Calculated properties

Formula  Space group  Theory  Result
AcCl6MgRb  No. 163  r2SCAN+rVV10  Mg quadrupolar coupling constant CQ (absolute value) 0.589 MHz; highest ν_NQR(Mg) 0.177 MHz; EFG tensor eigenvalue Vzz for Ac 17.2 ×10²¹ V/m²; ηQ(Ac) 0.00; EFG tensor eigenvalue Vzz for Cl 3.59 ×10²¹ V/m²; ηQ(Cl) 0.99
CsKS3Ti  No. 15  r2SCAN+rVV10  K quadrupolar coupling constant CQ (absolute value) 1.96 MHz; highest ν_NQR(K) 0.984 MHz; EFG tensor eigenvalue Vzz for Ti -2.83 ×10²¹ V/m²; ηQ(Ti) 0.77; Ti quadrupolar coupling constant CQ (absolute value) 16.9 MHz; highest ν_NQR(Ti) 3.39 MHz
KGaZrBr6  P-31c  r2SCAN+rVV10  Ga quadrupolar coupling constant CQ (absolute value) 3.02 MHz; highest ν_NQR(Ga) 1.51 MHz; EFG tensor eigenvalue Vzz for Zr 0.056 ×10²¹ V/m²; ηQ(Zr) 0.00; Zr quadrupolar coupling constant CQ (absolute value) 0.237 MHz; highest ν_NQR(Zr) 0.071 MHz
Ag2Au4MgSr  No. 166  r2SCAN meta-GGA  Mg quadrupolar coupling constant CQ (absolute value) 1.93 MHz; highest ν_NQR(Mg) 0.580 MHz; EFG tensor eigenvalue Vzz for Ag 5.40 ×10²¹ V/m²; ηQ(Ag) 0.00
Cl8H2PtSr  No. 2  r2SCAN+rVV10  H quadrupolar coupling constant CQ (absolute value) 0.092 MHz; highest ν_NQR(H) 0.071 MHz
La2SbZn  No. 38  r2SCAN+rVV10  Sb quadrupolar coupling constant CQ (absolute value) 106 MHz; highest ν_NQR(Sb) 31.6 MHz
HfMoPtZr  No. 99  r2SCAN meta-GGA  Zr quadrupolar coupling constant CQ (absolute value) 12.1 MHz; highest ν_NQR(Zr) 3.63 MHz; EFG tensor eigenvalue Vzz for Mo 7.97 ×10²¹ V/m²; ηQ(Mo) 0.00; Mo quadrupolar coupling constant CQ (absolute value) 4.24 MHz; highest ν_NQR(Mo) 1.27 MHz
CaIrInGa  C2/m  r2SCAN meta-GGA  In quadrupolar coupling constant CQ (absolute value) 162 MHz; highest ν_NQR(In) 25.5 MHz; EFG tensor eigenvalue Vzz for Ga 8.51 ×10²¹ V/m²; ηQ(Ga) 0.07; Ga quadrupolar coupling constant CQ (absolute value) 35.2 MHz; highest ν_NQR(Ga) 17.6 MHz
BaCuF6Pd  No. 5  r2SCAN+U  Cu quadrupolar coupling constant CQ (absolute value) 138 MHz; highest ν_NQR(Cu) 69.0 MHz
Ga2Nd3Ni6  No. 229  r2SCAN meta-GGA  Ga quadrupolar coupling constant CQ (absolute value) 13.6 MHz; highest ν_NQR(Ga) 6.82 MHz
KTcP  P4/nmm  r2SCAN+rVV10  Tc quadrupolar coupling constant CQ (absolute value) 25.7 MHz; highest ν_NQR(Tc) 4.29 MHz; EFG tensor eigenvalue Vzz for P -1.19 ×10²¹ V/m²; ηQ(P) 0.00
NiPt4Si3Sr2  No. 115  r2SCAN meta-GGA  Ni quadrupolar coupling constant CQ (absolute value) 12.6 MHz; highest ν_NQR(Ni) 6.61 MHz
C14H20FNOS  No. 4  r2SCAN+rVV10  N quadrupolar coupling constant CQ (absolute value) 5.79 MHz; highest ν_NQR(N) 4.44 MHz; EFG tensor eigenvalue Vzz for S -20.3 ×10²¹ V/m²; ηQ(S) 0.45; S quadrupolar coupling constant CQ (absolute value) 34.0 MHz; highest ν_NQR(S) 17.6 MHz
AgClTe  No. 12  r2SCAN+rVV10  Cl quadrupolar coupling constant CQ (absolute value) 14.9 MHz; highest ν_NQR(Cl) 7.62 MHz
CaMnNbO6Sr  No. 119  r2SCAN+U  Ca quadrupolar coupling constant CQ (absolute value) 0.443 MHz; highest ν_NQR(Ca) 0.095 MHz; EFG tensor eigenvalue Vzz for Mn -4.69 ×10²¹ V/m²; ηQ(Mn) 0.01; Mn quadrupolar coupling constant CQ (absolute value) 37.5 MHz; highest ν_NQR(Mn) 11.2 MHz
Bi3CaTi  No. 57  r2SCAN+rVV10  Ti quadrupolar coupling constant CQ (absolute value) 15.5 MHz; highest ν_NQR(Ti) 3.31 MHz
TiCoZn2  P21/m  r2SCAN meta-GGA  Co quadrupolar coupling constant CQ (absolute value) 18.1 MHz; highest ν_NQR(Co) 3.75 MHz
Pd6ZnAs  P4/mmm  r2SCAN meta-GGA  As quadrupolar coupling constant CQ (absolute value) 8.27 MHz; highest ν_NQR(As) 4.14 MHz
VPdPtAu  P4mm  r2SCAN meta-GGA  Pd quadrupolar coupling constant CQ (absolute value) 39.5 MHz; highest ν_NQR(Pd) 11.4 MHz
Co2Fe6Mn  No. 12  r2SCAN meta-GGA  Co quadrupolar coupling constant CQ (absolute value) 14.1 MHz; highest ν_NQR(Co) 2.98 MHz
Ag4AlCa2Zn3  No. 115  r2SCAN meta-GGA  Al quadrupolar coupling constant CQ (absolute value) 5.51 MHz; highest ν_NQR(Al) 1.65 MHz
C28H29ClCuN3O4  P1  r2SCAN+rVV10  Cl quadrupolar coupling constant CQ (absolute value) 0.476 MHz; highest ν_NQR(Cl) 0.267 MHz
La2Pd5Zn  No. 107  r2SCAN meta-GGA  Zn quadrupolar coupling constant CQ (absolute value) 20.3 MHz; highest ν_NQR(Zn) 6.10 MHz
GaInScZn  No. 47  r2SCAN meta-GGA  Zn quadrupolar coupling constant CQ (absolute value) 8.02 MHz; highest ν_NQR(Zn) 2.34 MHz; EFG tensor eigenvalue Vzz for In 9.97 ×10²¹ V/m²; ηQ(In) 0.29; In quadrupolar coupling constant CQ (absolute value) 186 MHz; highest ν_NQR(In) 30.8 MHz
IrMoTi2  No. 123  r2SCAN meta-GGA  Mo quadrupolar coupling constant CQ (absolute value) 2.81 MHz; highest ν_NQR(Mo) 0.843 MHz
AuBiK2  No. 63  r2SCAN+rVV10  Bi quadrupolar coupling constant CQ (absolute value) 379 MHz; highest ν_NQR(Bi) 62.8 MHz
LiAcAsH  P4/nmm  r2SCAN meta-GGA  H quadrupolar coupling constant CQ (absolute value) 0.0012 MHz; highest ν_NQR(H) 0.0009 MHz
AgBr4IPb2  No. 12  r2SCAN+rVV10  I quadrupolar coupling constant CQ (absolute value) 526 MHz; highest ν_NQR(I) 155 MHz
AlF6NaPd  No. 163  r2SCAN meta-GGA  Al quadrupolar coupling constant CQ (absolute value) 1.07 MHz; highest ν_NQR(Al) 0.322 MHz; EFG tensor eigenvalue Vzz for F -7.78 ×10²¹ V/m²; ηQ(F) 0.58
Al3Ba2MgSn4  No. 115  r2SCAN meta-GGA  Mg quadrupolar coupling constant CQ (absolute value) 0.912 MHz; highest ν_NQR(Mg) 0.274 MHz
Na2O4TiZn  No. 82  r2SCAN meta-GGA  Ti quadrupolar coupling constant CQ (absolute value) 6.53 MHz; highest ν_NQR(Ti) 1.40 MHz; EFG tensor eigenvalue Vzz for O 3.38 ×10²¹ V/m²; ηQ(O) 0.11; O quadrupolar coupling constant CQ (absolute value) 2.09 MHz; highest ν_NQR(O) 0.626 MHz
Ni6SbZn  No. 187  r2SCAN meta-GGA  Sb quadrupolar coupling constant CQ (absolute value) 31.8 MHz; highest ν_NQR(Sb) 9.36 MHz